electron-induced dipolar dissociation of gaseous TiH₂F₂ into H⁻ and TiHF₂⁺ by ωB97M-V//ωB97X-D3(BJ) (remark: not checked against measurements) => thermochemical reaction threshold ΔE(0 K) 10.61 eV
dissociative ionization of gaseous HfOBr₂ into HfOBr + Br⁺ + 2 e⁻ by electron impact by CCSD(T)//ωB97X-D3(BJ) (remark: not checked against measurements) => thermochemical reaction threshold ΔE(0 K) 16.00 eV
the gas-phase dissociative electron attachment e⁻ + nPrCHO → CH3CH2CHCHO⁻ + H, parent molecule: butanal by ωB97M-V//ωB97X-D3(BJ) (remark: not checked against measurements) => thermochemical reaction threshold ΔE(0 K) 2.16 eV
BaCl + Cl⁻ channel of DEA to gaseous BaCl₂ by B2GP-PLYP-D3(BJ)//ωB97X-D3(BJ) (remark: not checked against measurements) => thermochemical reaction threshold ΔE(0 K) 1.35 eV
gas-phase dissociative ionization e⁻ + SiMe(OH)3 → Si(OH)3⁺ + CH3 + 2 e⁻ by PBE0-D3(BJ)//ωB97X-D3(BJ) (remark: not checked against measurements) => thermochemical reaction threshold ΔE(0 K) 10.80 eV
the gas-phase dissociative electron attachment e⁻ + SiH(NMe2) → Si(NMe2)⁻ + H by r2SCAN-D4//ωB97X-D3(BJ) (remark: not checked against measurements; a ground state's spin is unsure) => thermochemical reaction threshold ΔE(0 K) 2.77 eV
gas-phase dissociative ionization e⁻ + Ru(CO)4(CNMe) → Ru(CO)4⁺ + CNMe + 2 e⁻, CNMe: methyl isocyanide by B2GP-PLYP-D3(BJ)//ωB97X-D3(BJ) (remark: not checked against measurements) => thermochemical reaction threshold ΔE(0 K) 9.55 eV
the gas-phase ion-pair formation e⁻ + ZrClBr → ZrCl⁺ + Br⁻ + e⁻ by r2SCAN-D4//ωB97X-D3(BJ) (remark: not checked against measurements) => thermochemical reaction threshold ΔE(0 K) 7.99 eV